formula & space group & case & theory & lattice component of thermal conductivity (κl) [W/(m·K)] & isotopically pure κph [W/(m·K)] & κL at 100 nm grain size [W/(m·K)] & lattice thermal diffusivity (D_lat) [mm²/s] & volumetric heat capacity at constant volume [MJ/(m³ K)] & anharmonic linewidth/frequency (heat-capacity-weighted, %) \\
\hline
CsIO3 & Pmn2_1 & at 300 K & r2SCAN & 0.90 & 0.90 & 0.80 & 0.54 & 1.66 & 6.0 \\